With PBE, we obtain for GaB4P5 (Cm) a shortest center-to-vertex distance in the B coordination polyhedron of 1.961 Å and a distance from B to its farthest first-shell neighbor of 2.029 Å.